{"formula": "zinc blende Al0.83Sc0.17N with La on 12.5% of the cation sites", "case": "stress-free, one quasi-random Al34Sc8La6N48 cell", "xc": "r²SCAN", "remark": "not checked against measurements", "ΔE vs. wurtzite (B4) [meV per formula unit]": 70.4}
{"formula": "non-crystalline In–Ga–Zn oxide with [In]:[Ga]:[Zn] = 1:4:1", "case": "Ga atom (neighbours O at 1.82, 1.83 and 1.89 Å; nearest metal Ga at 2.89 Å; 1.87 Å from the defect) at an O vacancy (charge +1; the missing O was bonded to 3 Ga; nearest metals Ga at 1.7 Å, Ga at 1.9 Å, Ga at 2.6 Å, Zn at 3.4 Å and Ga at 3.4 Å)", "xc": "HSE06 on r2SCAN geometries", "remark": "a learned potential made the glass; this form is never the stable one in HSE06", "atomic s spin population ρs in the PAW sphere [electrons]": 0.031, "p component of the local spin magnetization in the PAW sphere [electrons]": 0.057, "nd↑ − nd↓ in the atom's PAW sphere [electrons]": 0.015}